Calculated properties

With DFT-r2SCAN, we obtain for TiWHfC (space group P-6m2) a computed band gap of 0.00 eV.